According to vdW-DF-cx, C4H10N2S4 in P21/c has a theoretical smallest direct gap of 0.711 eV.
At the DD-PBE0 level, MgSnSb2O8 in C2/m shows a theoretical smallest direct gap of 3.167 eV.
According to GGA-PBEsol, In2Ge2O5 in P-3m1 (remark: doubtful: the gap is so narrow that the bands may be crossed or inverted) has a theoretical smallest direct gap of 0.296 eV.
According to evGW@r2SCAN, Rb4Mg2SnSi in Amm2 has a theoretical smallest direct gap of 0.931 eV.
At the GGA-PBEsol level, Ca2Cu2ZnO2S2 in I4/mmm ((100) in-plane biaxial strain of -1.5%) shows a theoretical smallest direct gap of 1.364 eV.
According to r²SCAN, Ba2YAgO4 in P4/mmm has a theoretical smallest direct gap of 2.399 eV.
According to DSH, Na4K2I5Cl in C2/m (applied [010]–[001] shear of +1.2%) (remark: doubtful: the differences between the cells may be largely numerical noise or rounding) has a theoretical smallest direct gap of 5.886 eV.
At the M08-HX level, As2O3 (arsenious oxide) in P6_3mc shows a theoretical smallest direct gap of 5.617 eV. Measurements on As2O3 (monoclinic, P21/c) find a band gap of 4.0 eV.
According to HSE06, Pb4SnSe2Te3 in Imm2 has a theoretical smallest direct gap of 0.745 eV.
At the SCAN0 level, CsKGe2Sb2 in P3m1 shows a theoretical smallest direct gap of 1.270 eV and a median ħω of optical transitions of 4.088 eV.
According to MN15, CsNbO3 (cesium metaniobate) in R3m has a theoretical smallest direct gap of 6.852 eV.
According to HSE06, InAl4P2As3 in Imm2 (cell parameters taken from InGa4P2As3) has a theoretical smallest direct gap of 1.657 eV.
At the HSE06 level, Pb3Cl4Br2 in P-3m1 shows a theoretical smallest direct gap of 4.086 eV, a modulus of rigidity (Hill average) of 9.50 GPa, a modulus of elasticity (Hill average) of 25.99 GPa, a C11 of 49.50 GPa, a C12 of 26.80 GPa and a C13 of 30.32 GPa.
At the LDA level, LiTlO in P6_3mc shows a theoretical smallest direct gap of 1.450 eV.
At the HSE06 level, Ba5Bi2OTe in P4/mmm shows a theoretical smallest direct gap of 0.996 eV, a modulus of rigidity (Hill average) of 19.12 GPa, a modulus of elasticity (Hill average) of 47.99 GPa, a C11 of 64.19 GPa, a C12 of 20.00 GPa and a C13 of 17.43 GPa.
At the HSE06 level, Li3NbO4 in I-42m (on the lattice of Li3VO4) shows a theoretical smallest direct gap of 7.121 eV.
According to PBE0@PBE, SnSi2O6 in C222 has a theoretical smallest direct gap of 5.976 eV.
At the SOGGA level, C16H48Ge4Ga2P2 in P-1 shows a theoretical smallest direct gap of 3.958 eV.
According to HSE06, WGeO4 in Pnna ((001) in-plane biaxial strain of +1%) has a theoretical smallest direct gap of 2.091 eV.
At the HSE06 level, In7Te10 in R32 (+0.75% biaxial strain in the (0001) plane) shows a theoretical smallest direct gap of 1.763 eV.
According to HSE06, MgS2 in R-3m has a theoretical smallest direct gap of 2.198 eV.
According to HSE06, Cu2ZnGeTe4 in I-4 has a theoretical smallest direct gap of 0.736 eV.
According to HSE06, CsRbAu2SSe in Amm2 has a theoretical smallest direct gap of 2.320 eV and a hole effective mass mh* harmonically averaged over directions of 0.461 m0.
According to HSE03, AgInOS in P21/c (on the lattice of AgGaOS) has a theoretical smallest direct gap of 1.137 eV and a median ħω of optical transitions of 5.414 eV.